First-principles data

gas-phase dissociative ionization e⁻ + MoMe(CO) → MoMe + CO⁺ + 2 e⁻
functional: ωB97M-V//ωB97X-D3(BJ)
remark: not checked against measurements
thermochemical threshold at 0 K: 15.13 eV

non-crystalline In–Ga–Zn oxide with [In]:[Ga]:[Zn] = 4:2:3, In atom (bonded to 5 O; 3.03 Å from the defect) at an O vacancy (charge +2; the missing O was bonded to 2 In, 1 Ga and 1 Zn; nearest metals Ga at 2.1 Å, In at 2.4 Å, In at 2.5 Å, Zn at 2.7 Å and In at 3.0 Å)
functional: HSE06 on r2SCAN geometries
remark: such values missed their lab check, which had only other elements; a learned potential made the glass
¹¹⁵In quadrupole coupling C_Q (eQV_zz/h): -307 MHz

seventh transition state in the aqueous oxidation of the Ge-Ge bond of GeF3-GeH3 (a cluster model of germanium) by HO2⁻, 3 further explicit waters, etchant at 1 mol/L, multistep oxidation; at this point: Ge-O forms, O-O breaks and H transfer
functional: ωB97M-V/SMD//B3LYP-D4
remark: probably too high, as this functional overestimates saddles with a long O-O bond
Wiberg bond index of the Ge–Ge bond to the leaving group: 0.06
q_IAO(central Ge): 1.16 e
leaving-germanium IAO charge: 0.80 e
Wiberg bond order of the Ge–O bond being formed: 0.50

the transition state in the aqueous cleavage of the Ti-N bond of Ti(OH)3-NHTi(OH)3 (a cluster model of the oxidised surface of a nitride of Ti) by acid hydrolysis with H3O⁺, 3 further explicit waters, etchant at 1 mol/L, hydrolysis; at this point: Ti-N breaks
functional: ωB97M-V/SMD//B3LYP-D4
Wiberg bond order between the central Ti and the leaving N: 0.04
q_IAO(central Ti): 1.41 e
leaving-nitrogen IAO charge: -0.88 e

hexagonal ruthenium metal (space group P6_3/mmc), one hydrogen atom captured by a single vacancy, hydrogen with 3 Ru in its first coordination shell
functional: DFT (r2SCAN)
remark: rough, from a coarse k-mesh
defect relaxation volume: -2.7 Å3

non-crystalline In–Ga–Zn oxide with [In]:[Ga]:[Zn] = 3:1:1, In atom (bonded to 6 O; 3.16 Å from the defect) at an O vacancy holding one H (charge +1; as H on metal; the missing O was bonded to 2 In and 1 Ga; nearest metals Ga at 1.6 Å, In at 2.2 Å, In at 2.6 Å, In at 3.2 Å and In at 3.6 Å)
functional: DFT (r2SCAN)
remark: not checked against measurements; a learned potential made the glass; without the cell's charged background, about 0.2 eV higher per unit of positive charge; with the core hole its sign may differ
ΔEB(In 1s, initial state) with respect to the pristine-film In average: 0.49 eV
In 1s binding energy shift in the initial-state approximation, relative to the same atom without the defect: 0.57 eV

reaction in which H2O2 in water oxidizes the germanium–silicon bond of the SiGe model cluster Ge(SiH3)(OH)2-SiH3, with 6 extra water molecules treated explicitly, 1 mol L⁻¹ etchant, oxidation via a multistep mechanism
functional: ωB97M-V/C-PCM//B3LYP-D4
remark: this method missed its lab check; no saddle was found, so a constrained structure stands in for it
ΔG(isolated reactants → transition state 2) for cleavage of the Ge–Si bond at 25 °C: 45.1 kJ/mol

the reaction SiH2Cl2* → SiHCl2* + H* on Si-terminated C54-TiSi2(111) precovered with 8.8 Br per nm², 1.36 nm² cell
functional: RPBE//rev-vdW-DF2
remark: the surface itself rearranges; the layer rearranges into a lower form than its reference; the layer has a lower arrangement that the search missed; counts from the reactant's rearranged layer; the top may be too high, as its layer is in a higher form than the reactant's; the search may have missed a lower arrangement of the layer; may include a further rebuilding of the surface; the layer is metastable; the reactant is unbound in this method, so this means little
forward barrier Ea,fwd, referenced to the adsorbed reactant: 2.87 eV

dissociation of HfF3(OH) into HfF2(OH) and F in the gas phase
functional: ωB97M-V//ωB97X-D3(BJ)
remark: not checked against measurements
ΔE_diss(0 K): 6.95 eV

aqueous-phase ligand substitution step [Co(NH3)2(H2O)4]²⁺ + NH3 ⇄ [Co(NH3)3(H2O)3]²⁺ + H2O
functional: PBE0-D3(BJ)/SMD//B3LYP-D4 with no outer waters
remark: the same calculation in ωB97M-V/SMD missed its lab check; the method's mean absolute error on like measurements is 8.8 log units
base-10 logarithm of the binding constant K at 25 °C: 4.3

the gas-phase dissociation ZrH3Cl → ZrH3 + Cl
functional: ωB97M-V//ωB97X-D3(BJ)
remark: not checked against measurements
ΔE_diss(0 K): 5.27 eV

otherwise H-covered Si(110), band of the Si-Cl stretch of Cl bonded to Si (mixed with the motion of the slab's own bonds; one mode per cell) at the reacting site before the step Cl* + H* → HCl(g) (at two bonded surface atoms (Si-Cl and Si-H)), 1.3 nm² cell
functional: DFT-PBEsol
remark: not checked against measurements
out-of-plane IR intensity per cell: 13 km/mol